Calculated properties

According to PBE, SbBP2 in R3m, no. 160 has a heat of formation of 0.22 eV atom⁻¹.